Computed values

With transition-state theory on rev-vdW-DF2//r2SCAN+rVV10, we obtain for the reaction Si3H8(g) + H* → Si2H5* + SiH4(g) (exchange with a surface group; the molecule's Si atom gives one of its own H atoms to the leaving group, and takes the surface's) at a surface Si atom at a step's edge on hydrogen-covered silicon (001)-2×1 surface containing nonrebonded SB steps (surface supercell of 4.73 nm²) (remark: not checked against measurements) a log10 of the rate constant of crossing the barrier in s⁻¹ (from the adsorbed state, 800 °C) of 5.1 and a log10 of the rate constant of crossing the barrier in s⁻¹ (from the adsorbed state, 1000 °C) of 6.2.